## SnNaP (R3m)
r2SCAN+rVV10 results
εs: 12.8

## ScO2H (Pmn21)
r2SCAN meta-GGA results
εs: 13.9

## PbBrCl (P4/nmm)
r2SCAN+rVV10 results
εs: 31.2

## TiBi2CaO6 (R3)
HSE06 hybrid DFT results
εs: 30.4

## KLi2BO3 (Amm2)
DFT (PBEsol) results
εs: 5.3

## AlCoO3 (R3c)
r2SCAN meta-GGA results
εs: 10.2

## B2 CsCl
r2SCAN+rVV10 results
εs: 6.7
measured: static permittivity 7.2 (table mostly at 300 K)

## BiNaF4 (R-3m)
DFT (PBE) results
εs: 23.1